Calculated properties

Crystal, Symmetry, Method, Mixing energy relative to Zr₃RhCu₂Al₃ and Sc₃RhCu₂Al₃ in the P6̄2m structure [meV/atom]
Al₃Cu₂RhScZr₂, Amm2, GGA-PBEsol, 5.494